First-principles data

trigonal Cu3Ir4Ge2 [P-3m1, trigonal] was studied in HISS, where its computed VBM–CBM gap equals 0.00 eV.
tetragonal scandium niobate (ScNbO4) [I4_1/a, tetragonal] was studied in HSE06 hybrid DFT, where its crystallographic density D_x equals 5.126 g/cm3, its avg. NN distance r_NN equals 1.920 Å, its cell parameter a equals 4.991 Å, its cell parameter along the c axis equals 10.50 Å and its avg. NN distance at the Sc site (8 neighbors) equals 2.229 Å.